Relaxed structures from a DFT study of Er on Sn's site in Zn2SnO4 (P4122)

They can include metastable forms and reference structures, such as a clean host or a free molecule. Learned potentials proposed many of the starting structures, and made any amorphous part.

A periodic cell (ErO64Sn15Zn32, charge +1), relaxed in r2SCAN with forces of up to 0.18 eV/Å left:
112
Lattice="6.133 6.133 -8.6148 6.133 -6.133 -8.6148 -6.133 6.133 -8.6148" pbc="T T T"
Zn 4.773 6.129 -23.695
O 6.047 4.548 -23.607
O 4.53 3.221 -21.626
O 4.566 6.095 -21.623
Zn 6.115 4.745 -21.529
O 7.691 3.202 -21.428
O 2.928 4.644 -19.567
O 2.898 1.545 -19.392
Sn 7.557 3.06 -19.366
O 6.184 4.566 -19.426
O 6.14 1.583 -19.26
O 9.055 1.573 -19.293
O 2.938 7.729 -19.31
Zn 4.539 4.787 -18.445
O 7.681 2.896 -17.303
O 1.573 6.238 -17.292
O 1.566 9.056 -17.333
O 10.646 0.007 -17.167
Er 3.067 1.056 -17.232
Zn 6.207 1.221 -17.215
Sn 9.199 1.428 -17.231
O 2.302 3.268 -17.243
O 3.824 3.27 -17.22
O 4.557 6.237 -17.17
Sn 3.066 7.613 -17.23
Zn 7.671 4.56 -16.155
Zn 1.504 10.617 -16.115
Zn 1.589 4.788 -16.018
O -0.012 1.585 -15.201
O 6.016 1.637 -15.231
O 9.342 1.574 -15.169
O 3.193 7.728 -15.151
O 3.232 1.546 -15.071
Sn -1.427 3.061 -15.095
O 5.992 4.526 -15.101
Zn -1.387 6.128 -15.084
Zn 4.745 6.157 -15.054
O -0.059 7.688 -15.126
Sn -1.449 9.173 -15.072
O 3.189 -1.571 -14.983
O 6.091 -1.582 -14.981
Zn 4.795 -0.004 -15.013
Sn 4.574 3.074 -15.028
O -0.054 4.567 -15.035
O 3.202 4.643 -14.896
Zn 1.566 1.56 -13.971
Zn 7.664 1.587 -14.046
Zn 1.552 7.704 -13.988
O 4.553 -2.927 -12.981
Sn 9.174 -1.389 -13.006
O -1.562 3.203 -13.034
O 4.555 3.218 -12.977
Zn 6.133 4.722 -12.963
O -1.557 6.063 -12.99
O 7.709 -2.914 -12.868
Sn 3.054 -1.443 -12.908
Zn 6.129 -1.411 -12.882
O 1.555 -0.07 -12.857
O 4.578 -0.084 -12.937
O 7.661 -0.032 -12.924
O 7.71 3.208 -12.865
Zn 0.016 4.745 -12.932
O 4.602 6.101 -12.924
O 1.601 3.22 -12.836
Sn 3.089 4.744 -12.843
O 1.564 6.095 -12.839
Zn -1.554 1.571 -11.86
Zn -1.569 7.694 -11.879
Zn 4.575 1.555 -11.834
O 0.084 4.547 -10.855
O -3.192 4.563 -10.864
O 6.174 4.552 -10.863
Sn 7.689 -3.059 -10.817
O 2.926 -1.592 -10.835
Zn 1.384 -0.006 -10.763
Zn 7.518 0.024 -10.795
Sn 1.446 3.04 -10.775
Sn 7.569 3.075 -10.787
O 2.929 4.541 -10.812
Zn 1.357 6.129 -10.767
O 6.27 -1.607 -10.746
O 0.056 1.555 -10.721
O 2.931 1.555 -10.684
O 6.202 1.566 -10.729
O 6.248 -4.496 -10.615
Zn 4.591 -1.573 -9.693
Zn -1.506 4.481 -9.732
Zn 4.588 4.528 -9.684
O 1.559 0.043 -8.665
O 1.57 2.896 -8.706
O -4.769 6.015 -8.713
O 1.62 6.14 -8.68
Zn 6.06 -4.91 -8.63
O 4.571 0.044 -8.568
Zn 0.008 1.383 -8.604
Sn 3.065 1.411 -8.615
Zn 6.122 1.385 -8.629
O 4.585 -3.236 -8.544
O -1.567 2.922 -8.513
O 4.561 2.896 -8.527
O -1.364 6.011 -8.517
Zn 1.54 4.527 -7.549
O -0.07 1.566 -6.503
O 3.2 1.555 -6.547
O 3.203 -1.592 -6.398
Sn -1.438 3.074 -6.445
O 3.201 4.542 -6.422
Zn 1.556 1.557 -5.396
Sn 3.076 -1.441 -4.326
O 1.551 -0.084 -4.296
Zn -1.532 1.586 -3.186
Zn 1.337 -0.004 -2.218

A periodic cell (ErO64Sn15Zn32, charge +1), relaxed in HSE06:
112
Lattice="6.133 6.133 -8.6148 6.133 -6.133 -8.6148 -6.133 6.133 -8.6148" pbc="T T T"
Zn 4.796 6.145 -23.723
O 4.557 3.216 -21.653
O 4.584 6.068 -21.623
Zn 6.144 4.747 -21.546
O 7.71 3.181 -21.423
Zn 4.582 7.673 -20.473
O 2.939 4.538 -19.499
O 2.86 1.614 -19.43
Sn 7.554 3.064 -19.381
O 6.212 4.57 -19.45
O 9.038 1.579 -19.279
O 2.94 7.706 -19.298
O 6.143 1.583 -19.249
Zn 4.612 4.624 -18.325
O 1.378 3.039 -17.395
O 7.647 0.123 -17.25
O 7.759 2.972 -17.314
O 1.565 6.191 -17.301
O 1.585 9.001 -17.34
O 10.748 0.123 -17.211
Sn 9.197 1.434 -17.23
Er 3.063 1.721 -17.229
O 4.565 6.191 -17.161
Sn 3.065 7.532 -17.231
Zn 6.249 1.621 -17.138
O 4.75 3.038 -17.067
Zn 1.517 4.625 -16.136
Zn 1.601 10.483 -16.031
O -0.012 1.583 -15.213
O 9.358 1.579 -15.182
O 3.191 7.705 -15.164
O 5.979 -1.51 -15.084
O 6.034 1.533 -15.129
Sn -1.424 3.064 -15.081
Zn -1.381 6.149 -15.079
Zn 4.747 6.134 -15.062
O -0.068 7.722 -15.132
Sn -1.445 9.21 -15.094
O -0.056 10.693 -15.052
O 9.344 -1.563 -15.013
Zn 4.616 0.03 -14.982
O 3.27 1.613 -15.03
Sn 4.728 3.095 -14.982
O 3.191 4.537 -14.963
O -0.083 4.571 -15.012
O 6.084 4.584 -14.971
O 3.197 -1.643 -14.885
Zn 7.704 1.545 -14.008
Zn 1.576 1.553 -13.961
Zn 1.548 7.673 -13.989
O 4.567 -2.948 -12.987
Zn 6.138 -1.345 -12.971
O -1.58 3.181 -13.039
O -1.584 6.045 -12.986
O 4.541 6.068 -12.958
O 7.696 -2.884 -12.906
Sn 3.077 -1.468 -12.857
Sn 9.218 -1.423 -12.95
O 1.581 -0.088 -12.86
O 4.548 -0.078 -12.923
O 7.722 -0.065 -12.889
O 4.567 3.249 -12.94
O 7.695 3.185 -12.86
Zn -0.014 4.747 -12.915
Sn 3.045 4.71 -12.898
Zn 6.125 4.789 -12.875
O 1.573 3.216 -12.809
O 1.546 6.068 -12.839
Zn -1.58 7.686 -11.885
Zn 4.567 1.563 -11.825
Zn 4.559 7.678 -11.839
O -3.2 4.49 -10.962
Sn 7.536 -3.038 -10.865
O 6.179 -1.55 -10.877
O 2.916 -1.596 -10.827
Zn 1.377 0.016 -10.768
Zn 7.516 0.001 -10.785
Sn 1.442 3.077 -10.753
Sn 7.576 3.053 -10.792
O 0.053 4.56 -10.795
O 2.918 4.57 -10.835
O 6.284 4.623 -10.763
O 6.229 -4.6 -10.718
O 0.066 1.589 -10.715
O 2.92 1.595 -10.67
O 6.206 1.578 -10.73
Zn 1.335 6.145 -10.74
Zn -1.603 4.35 -9.815
Zn 4.583 -1.508 -9.704
Zn 4.604 4.596 -9.703
Zn 6.011 -4.512 -8.711
O 1.569 0.095 -8.665
O 1.582 2.949 -8.697
O 4.561 0.095 -8.567
Zn -0.004 1.39 -8.605
Zn 6.134 1.391 -8.627
Sn 3.065 1.459 -8.616
O -3.808 5.767 -8.64
O -2.327 5.769 -8.594
O 4.503 -3.161 -8.533
O -1.587 2.868 -8.508
O 4.549 2.949 -8.536
Zn 1.547 -1.508 -7.529
Zn 1.525 4.596 -7.529
O 3.211 1.594 -6.562
O -0.075 1.578 -6.503
O 3.214 -1.596 -6.405
Sn -1.445 3.053 -6.44
Zn 1.563 1.563 -5.407
Sn 3.053 -1.468 -4.375
O 1.582 -0.078 -4.309
Zn 1.515 0.029 -2.249

A periodic cell (ErO64Sn15Zn32, charge -1), relaxed in HSE06 with forces of up to 0.13 eV/Å left:
112
Lattice="6.133 6.133 -8.6148 6.133 -6.133 -8.6148 -6.133 6.133 -8.6148" pbc="T T T"
Zn 4.756 6.139 -23.7
O 4.542 3.21 -21.638
O 4.557 6.067 -21.592
Zn 6.126 4.751 -21.536
O 7.712 3.202 -21.446
O 2.933 4.558 -19.48
O 2.872 1.59 -19.433
O 6.195 1.577 -19.35
Sn 7.565 3.066 -19.385
O 6.208 4.568 -19.444
O 9.053 1.59 -19.296
O 2.937 7.719 -19.29
Zn 4.59 4.563 -18.288
O 1.468 2.989 -17.354
O 7.718 0.081 -17.286
O 7.73 2.944 -17.327
O 1.569 6.21 -17.285
O 1.58 9.039 -17.328
O 10.678 0.082 -17.179
Er 3.066 1.342 -17.232
Zn 0.01 1.395 -17.24
Zn 6.122 1.394 -17.225
Sn 9.197 1.453 -17.234
O 4.564 6.208 -17.18
Sn 3.068 7.564 -17.23
O 4.713 -0.049 -17.141
O 4.664 2.988 -17.111
Zn 1.543 4.564 -16.177
Zn 1.514 10.681 -16.162
Zn 7.678 4.578 -16.146
O 9.347 1.59 -15.171
O 3.193 7.717 -15.171
Zn 4.771 0.012 -15.07
O -0.064 1.577 -15.115
O 6.089 1.583 -15.105
Sn -1.432 3.069 -15.077
Sn 4.702 3.069 -15.074
Zn -1.389 6.132 -15.079
Zn 4.746 6.132 -15.078
O -0.083 7.71 -15.128
Sn -1.457 9.202 -15.077
O 3.185 -1.592 -14.989
O 9.327 -1.579 -14.986
O 3.259 1.59 -15.031
O -0.075 4.569 -15.022
O 3.199 4.558 -14.985
O 6.069 4.576 -15.003
O -0.09 10.685 -15.009
Zn 1.585 1.561 -13.99
Zn 7.705 1.56 -13.997
Zn 1.548 7.689 -14.001
O 4.527 -2.935 -13.025
O 4.564 -0.084 -12.959
O -1.581 3.201 -13.017
O 4.567 3.23 -13
O -1.569 6.057 -12.984
O 4.551 6.072 -12.979
O 7.698 -2.903 -12.85
Sn 3.062 -1.439 -12.931
Zn 6.136 -1.382 -12.926
Sn 9.196 -1.437 -12.922
O 1.567 -0.075 -12.866
O 7.715 -0.06 -12.872
Sn -3.064 4.693 -12.919
Sn 3.069 4.696 -12.928
Zn 0.005 4.751 -12.929
Zn 6.129 4.75 -12.923
O 1.575 6.066 -12.872
O 1.59 3.21 -12.826
O 7.737 3.197 -12.827
Zn 4.589 1.563 -11.867
Zn -1.586 7.693 -11.859
Zn 4.561 7.694 -11.855
Zn -1.551 1.556 -11.848
O 2.927 -1.586 -10.867
O -3.185 4.541 -10.86
O 2.938 4.554 -10.864
Sn 7.563 -3.064 -10.776
O 6.194 -1.557 -10.847
Zn 1.388 -0.001 -10.771
Zn 7.519 -0.002 -10.772
Sn 1.457 3.067 -10.772
Sn 7.582 3.073 -10.772
O 6.197 4.543 -10.847
O 0.09 4.551 -10.842
Zn 1.376 6.139 -10.764
O 6.176 -4.55 -10.746
O 0.081 1.577 -10.722
O 2.939 1.586 -10.679
O 6.211 1.576 -10.727
Zn 4.586 -1.556 -9.703
Zn -1.514 4.549 -9.69
Zn 4.593 4.597 -9.695
O 1.574 0.077 -8.666
O 1.586 2.938 -8.71
O -4.715 6.084 -8.71
O 4.557 0.077 -8.569
Zn -0.001 1.386 -8.613
Sn 3.065 1.447 -8.619
Zn 6.132 1.386 -8.622
O 4.535 -3.19 -8.521
O -1.579 2.908 -8.525
O 4.546 2.938 -8.525
Zn 1.538 4.597 -7.539
O 3.194 1.586 -6.558
O -0.078 1.576 -6.508
Sn -1.451 3.069 -6.467
O 3.204 -1.586 -6.368
O -0.067 4.542 -6.388
Zn 1.544 1.563 -5.369
O 1.568 -0.084 -4.276
Zn 1.36 0.012 -2.165

A periodic cell (ErO64Sn15Zn32, net moment 1 μB), relaxed in HSE06 with forces of up to 0.18 eV/Å left:
112
Lattice="6.133 6.133 -8.6148 6.133 -6.133 -8.6148 -6.133 6.133 -8.6148" pbc="T T T"
Zn 4.758 6.144 -23.701
O 4.529 3.216 -21.646
O 4.554 6.066 -21.598
Zn 6.117 4.747 -21.536
O 7.71 3.189 -21.445
O 2.929 4.551 -19.486
O 2.885 1.596 -19.429
Sn 7.562 3.064 -19.388
O 6.207 4.562 -19.446
O 6.182 1.57 -19.318
O 9.054 1.593 -19.298
O 2.939 7.714 -19.295
Zn 4.59 4.561 -18.291
O 1.493 2.977 -17.354
O 7.718 0.101 -17.287
O 7.744 2.95 -17.329
O 1.56 6.198 -17.293
O 1.579 9.032 -17.332
O 10.688 0.078 -17.184
Zn 0.013 1.387 -17.242
Er 3.049 1.371 -17.243
Zn 6.174 1.452 -17.195
Sn 9.218 1.456 -17.237
O 4.563 6.202 -17.176
Sn 3.055 7.546 -17.239
O 4.752 -0.089 -17.079
O 4.667 2.966 -17.107
Zn 1.535 4.564 -16.178
Zn 1.491 10.674 -16.173
O 9.356 1.59 -15.174
O 3.185 7.706 -15.178
O 6.008 -1.517 -15.063
O -0.048 1.578 -15.119
O 6.091 1.586 -15.103
Sn -1.424 3.067 -15.075
Sn 4.721 3.086 -15.07
Zn -1.391 6.132 -15.083
Zn 4.755 6.139 -15.08
O -0.087 7.711 -15.133
Sn -1.461 9.198 -15.086
O 9.314 -1.584 -14.991
Zn 4.728 0.04 -15.02
O 3.299 1.539 -15.04
O 3.196 4.528 -14.991
O -0.073 4.569 -15.022
O 6.08 4.589 -15.007
O -0.099 10.686 -15.01
Zn 1.577 1.55 -13.98
Zn 7.718 1.565 -13.992
Zn 1.534 7.677 -14.005
O 4.538 -2.922 -13.035
O 4.566 -0.085 -12.996
O -1.572 3.205 -13.016
O 4.569 3.227 -13.006
O -1.563 6.06 -12.983
O 4.551 6.074 -12.992
O 7.673 -2.888 -12.866
Sn 3.047 -1.453 -12.932
Zn 6.133 -1.402 -12.9
Sn 9.19 -1.425 -12.928
O 1.569 -0.082 -12.868
O 7.697 -0.066 -12.882
Sn -3.054 4.696 -12.922
Sn 3.071 4.699 -12.936
Zn 0.006 4.751 -12.932
Zn 6.134 4.757 -12.923
O 1.573 6.06 -12.871
O 1.598 3.203 -12.831
O 7.748 3.204 -12.823
Zn -1.548 1.555 -11.854
Zn 4.591 1.575 -11.861
Zn -1.578 7.699 -11.875
Zn 4.563 7.69 -11.858
O 2.93 -1.588 -10.875
O -3.173 4.542 -10.854
O 2.936 4.551 -10.871
Sn 7.564 -3.064 -10.78
O 6.189 -1.56 -10.848
Zn 1.385 -0.002 -10.769
Zn 7.518 0 -10.778
Sn 1.458 3.063 -10.777
Sn 7.584 3.066 -10.771
O 6.205 4.546 -10.85
O 0.089 4.555 -10.83
Zn 1.384 6.142 -10.768
O 6.181 -4.549 -10.748
O 0.08 1.579 -10.721
O 2.941 1.584 -10.684
O 6.21 1.573 -10.734
Zn 4.582 -1.555 -9.695
Zn -1.516 4.478 -9.715
Zn 4.595 4.592 -9.702
O 1.572 0.082 -8.668
O 1.585 2.943 -8.714
O -4.686 6.092 -8.709
O 4.554 0.077 -8.573
Zn 0 1.385 -8.618
Sn 3.066 1.447 -8.621
Zn 6.127 1.385 -8.624
O 4.55 -3.193 -8.522
O -1.593 2.898 -8.522
O 4.54 2.938 -8.53
Zn 1.567 4.608 -7.573
Zn 1.563 -1.543 -7.531
O 3.187 1.588 -6.56
O -0.082 1.613 -6.512
Sn -1.489 3.064 -6.471
O 3.213 -1.586 -6.369
O -2.962 4.541 -6.38
Zn 1.546 1.558 -5.373
O 1.574 -0.081 -4.272
Zn 1.36 0.013 -2.167

A periodic cell (ErO64Sn15Zn32, net moment 1 μB), relaxed in HSE06 with forces of up to 0.16 eV/Å left:
112
Lattice="6.133 6.133 -8.6148 6.133 -6.133 -8.6148 -6.133 6.133 -8.6148" pbc="T T T"
Zn 4.759 6.142 -23.693
O 6.04 4.551 -23.616
O 4.537 3.205 -21.633
O 4.564 6.067 -21.591
Zn 6.127 4.743 -21.522
O 7.711 3.2 -21.443
O 2.934 4.543 -19.477
Sn 7.561 3.065 -19.383
O 6.208 4.567 -19.438
O 6.187 1.574 -19.34
O 9.048 1.585 -19.289
O 2.938 7.734 -19.288
Zn 4.598 4.579 -18.289
O 1.445 2.958 -17.362
O 7.725 0.068 -17.282
O 7.73 2.934 -17.324
O 1.568 6.204 -17.29
O 1.585 9.044 -17.324
O 10.714 0.108 -17.191
Er 3.111 1.402 -17.246
Zn 6.131 1.378 -17.216
Sn 9.188 1.444 -17.228
O 4.566 6.208 -17.178
Sn 3.069 7.557 -17.23
O 4.68 -0.042 -17.145
O 4.652 2.993 -17.109
Zn 1.541 4.567 -16.171
Zn 7.682 4.58 -16.152
Zn 1.521 10.57 -16.073
O -0.038 1.566 -15.155
O 9.356 1.582 -15.168
O 3.189 7.721 -15.173
Zn 4.764 0.013 -15.068
O 6.085 1.581 -15.107
Sn -1.431 3.06 -15.072
Sn 4.705 3.074 -15.061
Zn -1.382 6.131 -15.082
Zn 4.747 6.13 -15.079
O -0.079 7.714 -15.129
Sn -1.462 9.196 -15.074
O 3.18 -1.595 -14.98
O 9.334 -1.575 -14.987
O 3.252 1.592 -15.046
O -0.075 4.557 -15.021
O 3.196 4.551 -14.986
O 6.073 4.573 -15.008
Zn 1.593 1.56 -13.976
Zn 7.703 1.561 -13.993
Zn 1.549 7.684 -13.994
O 4.527 -2.933 -13.022
O 4.561 -0.081 -12.959
O -1.581 3.195 -13.014
O 4.576 3.233 -12.991
O -1.569 6.051 -12.985
O 4.554 6.068 -12.979
O 7.702 -2.901 -12.856
Sn 3.062 -1.441 -12.915
Zn 6.136 -1.371 -12.936
Sn 9.201 -1.431 -12.923
O 1.568 -0.078 -12.864
O 7.719 -0.057 -12.866
Sn -3.058 4.689 -12.927
Zn 0.01 4.746 -12.925
Sn 3.069 4.696 -12.927
Zn 6.123 4.739 -12.937
O 1.574 6.063 -12.87
O 1.592 3.21 -12.825
O 7.742 3.205 -12.818
Zn 4.585 1.561 -11.861
Zn -1.578 7.684 -11.866
Zn 4.539 7.693 -11.867
Zn -1.543 1.55 -11.838
O 2.927 -1.59 -10.858
O 2.945 4.552 -10.862
O 6.178 -4.551 -10.757
Sn 7.558 -3.051 -10.794
O 6.194 -1.551 -10.848
Zn 1.386 0 -10.767
Zn 7.515 0.011 -10.774
Sn 1.459 3.069 -10.771
Sn 7.586 3.082 -10.765
O -3.213 4.59 -10.844
O 0.088 4.551 -10.84
O 6.232 4.596 -10.823
Zn 1.371 6.137 -10.768
O -3.291 7.686 -10.819
O 0.084 1.578 -10.716
O 2.94 1.587 -10.676
O 6.212 1.597 -10.721
Zn 4.579 -1.536 -9.711
Zn -1.505 4.548 -9.682
Zn 4.591 4.599 -9.693
Zn 6.069 -4.619 -8.67
O 1.578 0.076 -8.665
O 1.589 2.934 -8.71
O -4.775 6.042 -8.67
O 4.561 0.077 -8.566
Zn 0.003 1.389 -8.613
Sn 3.069 1.445 -8.619
Zn 6.13 1.385 -8.621
O 4.541 -3.193 -8.527
O -1.587 2.909 -8.519
O 4.549 2.943 -8.523
Zn 1.539 4.584 -7.535
O 3.196 1.585 -6.56
O -0.082 1.576 -6.514
Sn -1.449 3.068 -6.461
O 3.21 -1.599 -6.371
O -0.073 4.548 -6.391
Zn 1.544 1.577 -5.397
O 1.566 -0.085 -4.314
Zn 1.363 0.058 -2.296

A periodic cell (ErO64Sn15Zn32, charge +1), relaxed in DD-RSH-CAM with forces of up to 0.11 eV/Å left:
112
Lattice="6.133 6.133 -8.6148 6.133 -6.133 -8.6148 -6.133 6.133 -8.6148" pbc="T T T"
Zn 4.786 6.145 -23.723
O 4.549 3.218 -21.664
O 4.577 6.052 -21.621
Zn 6.144 4.738 -21.545
O 7.718 3.183 -21.414
Zn 4.588 7.666 -20.474
O 2.938 4.531 -19.51
O 2.856 1.616 -19.43
Sn 7.566 3.068 -19.382
O 6.231 4.567 -19.447
O 6.165 1.595 -19.254
O 9.038 1.59 -19.268
O 2.94 7.714 -19.287
Zn 4.622 4.63 -18.323
O 1.381 3.038 -17.404
O 7.768 2.977 -17.325
O 1.57 6.207 -17.299
O 1.592 8.998 -17.349
O 7.659 0.142 -17.249
O 10.736 0.142 -17.213
Sn 9.198 1.448 -17.23
Er 3.063 1.715 -17.229
O 4.56 6.207 -17.163
Sn 3.065 7.54 -17.231
Zn 6.265 1.644 -17.136
O 4.747 3.037 -17.057
Zn 1.507 4.631 -16.138
Zn 1.605 10.479 -16.03
O -0.034 1.595 -15.208
O 9.358 1.59 -15.193
O 3.19 7.714 -15.175
O 5.969 -1.523 -15.075
O 6.022 1.543 -15.129
Sn -1.435 3.068 -15.08
Zn 4.735 6.134 -15.062
Zn -1.394 6.151 -15.079
O -0.085 7.729 -15.131
Sn -1.451 9.212 -15.094
O -0.068 10.685 -15.053
O 9.346 -1.57 -15.001
Zn 4.615 0.027 -14.962
O 3.274 1.616 -15.03
Sn 4.719 3.094 -14.984
O 3.192 4.531 -14.951
O -0.101 4.567 -15.014
O 6.067 4.577 -14.973
O 3.2 -1.65 -14.876
Zn 7.7 1.539 -14.005
Zn 1.571 1.55 -13.958
Zn 1.542 7.666 -13.988
O 4.557 -2.949 -12.999
Zn 6.138 -1.362 -12.963
Sn 9.217 -1.432 -12.95
O -1.588 3.183 -13.048
O 4.558 3.246 -12.954
O -1.591 6.03 -12.986
O 4.536 6.051 -12.958
O 7.705 -2.887 -12.893
Sn 3.075 -1.476 -12.86
O 1.588 -0.103 -12.86
O 4.544 -0.097 -12.917
O 7.727 -0.082 -12.89
Zn -0.014 4.738 -12.917
Sn 3.046 4.701 -12.897
Zn 6.125 4.771 -12.884
O 1.581 3.218 -12.798
O 7.705 3.184 -12.848
O 1.553 6.052 -12.841
Zn -1.575 7.683 -11.888
Zn 4.572 1.558 -11.822
Zn 4.563 7.672 -11.842
O -3.202 4.483 -10.971
Sn 7.545 -3.039 -10.863
O 6.196 -1.557 -10.874
O 2.918 -1.601 -10.841
Zn 1.391 0.018 -10.767
Zn 7.528 0 -10.785
Sn 1.448 3.079 -10.753
Sn 7.584 3.053 -10.791
O 0.066 4.553 -10.795
O 2.916 4.564 -10.846
O 6.294 4.61 -10.772
O 6.241 -4.591 -10.718
O 0.082 1.596 -10.716
O 2.919 1.605 -10.659
O 6.223 1.583 -10.73
Zn 1.345 6.145 -10.739
Zn -1.608 4.346 -9.817
Zn 4.585 -1.498 -9.705
Zn 4.609 4.604 -9.703
Zn 5.996 -4.489 -8.713
O 1.576 0.115 -8.663
O 1.589 2.951 -8.708
O 4.554 0.115 -8.569
Zn -0.004 1.401 -8.605
Zn 6.134 1.402 -8.627
Sn 3.065 1.471 -8.616
O -3.799 5.762 -8.643
O -2.336 5.763 -8.591
O 4.495 -3.155 -8.522
O -1.595 2.865 -8.498
O 4.542 2.951 -8.524
Zn 1.545 -1.498 -7.527
Zn 1.521 4.604 -7.529
O 3.211 1.605 -6.573
O -0.092 1.583 -6.502
O 3.212 -1.601 -6.391
Sn -1.453 3.053 -6.441
Zn 1.558 1.558 -5.41
Sn 3.055 -1.477 -4.372
O 1.586 -0.096 -4.314
Zn 1.517 0.026 -2.269

A periodic cell (ErO64Sn15Zn32, charge -1), relaxed in DD-RSH-CAM:
112
Lattice="6.133 6.133 -8.6148 6.133 -6.133 -8.6148 -6.133 6.133 -8.6148" pbc="T T T"
Zn 4.746 6.139 -23.7
O 4.533 3.211 -21.65
O 4.552 6.048 -21.591
Zn 6.127 4.739 -21.537
O 7.719 3.202 -21.436
O 2.932 4.549 -19.492
O 2.868 1.598 -19.434
O 6.212 1.584 -19.352
Sn 7.573 3.067 -19.386
O 6.226 4.562 -19.443
O 9.051 1.597 -19.284
O 2.939 7.727 -19.28
Zn 4.598 4.571 -18.286
O 1.465 2.995 -17.37
O 7.725 0.098 -17.284
O 7.739 2.942 -17.339
O 1.574 6.227 -17.284
O 1.588 9.039 -17.34
O 10.672 0.098 -17.181
Er 3.066 1.357 -17.232
Zn 6.128 1.407 -17.22
Sn 9.198 1.461 -17.233
O 4.558 6.226 -17.18
Sn 3.067 7.571 -17.232
O 4.713 -0.032 -17.138
O 4.666 2.995 -17.095
Zn 1.534 4.571 -16.179
Zn 1.505 10.688 -16.166
Zn 7.674 4.583 -16.146
O 9.347 1.597 -15.182
O 3.192 7.726 -15.185
Zn 4.766 0.013 -15.065
O -0.08 1.584 -15.113
O 6.076 1.59 -15.098
Sn -1.441 3.068 -15.078
Sn 4.697 3.071 -15.07
Zn -1.401 6.132 -15.079
Zn 4.734 6.131 -15.077
O -0.101 7.717 -15.128
Sn -1.466 9.202 -15.077
O 9.327 -1.588 -14.976
O 3.264 1.598 -15.031
O 3.2 4.549 -14.973
O -0.094 4.562 -15.022
O 6.055 4.571 -15.002
O -0.108 10.679 -15.012
Zn 1.58 1.555 -13.987
Zn 7.702 1.555 -13.993
Zn 1.542 7.683 -14.001
O 4.516 -2.936 -13.036
O 4.558 -0.103 -12.957
O -1.588 3.202 -13.029
O 4.559 3.231 -13.008
O -1.576 6.039 -12.984
O 4.543 6.056 -12.978
Sn 3.061 -1.448 -12.93
Zn 6.137 -1.395 -12.926
Sn 9.196 -1.444 -12.923
O 1.574 -0.093 -12.867
O 7.722 -0.077 -12.873
Sn -3.063 4.684 -12.92
Zn 0.005 4.739 -12.927
Sn 3.069 4.689 -12.928
Zn 6.128 4.737 -12.924
O 1.58 6.048 -12.874
O 7.705 -2.902 -12.842
O 1.599 3.211 -12.814
O 7.749 3.197 -12.815
Zn 4.596 1.557 -11.866
Zn -1.581 7.688 -11.863
Zn 4.563 7.688 -11.857
Zn -1.543 1.55 -11.849
O 2.926 -1.595 -10.878
O -3.184 4.53 -10.872
O 2.937 4.545 -10.875
O 6.189 -4.543 -10.752
Sn 7.568 -3.062 -10.781
O 6.209 -1.562 -10.848
Zn 1.4 -0.001 -10.771
Zn 7.531 -0.003 -10.773
Sn 1.465 3.068 -10.773
Sn 7.593 3.071 -10.772
O 0.107 4.545 -10.838
O 6.214 4.536 -10.847
Zn 1.386 6.14 -10.765
O 0.1 1.584 -10.722
O 2.939 1.595 -10.666
O 6.23 1.583 -10.727
Zn 4.591 -1.551 -9.703
Zn -1.506 4.555 -9.685
Zn 4.598 4.601 -9.696
O 1.58 0.094 -8.664
O 1.596 2.936 -8.723
O -4.714 6.101 -8.712
Zn 6.136 -4.726 -8.63
O 4.551 0.094 -8.571
Zn 0 1.398 -8.613
Zn 6.132 1.398 -8.622
Sn 3.066 1.453 -8.618
O 4.526 -3.192 -8.51
O -1.588 2.906 -8.51
O 4.537 2.936 -8.512
Zn 1.533 4.601 -7.539
O 3.194 1.595 -6.569
O -0.098 1.582 -6.508
Sn -1.46 3.07 -6.464
O 3.205 -1.595 -6.357
O -2.95 4.53 -6.363
O -0.083 4.536 -6.388
Zn 1.537 1.556 -5.37
O 1.574 -0.103 -4.279
Zn 1.366 0.013 -2.17
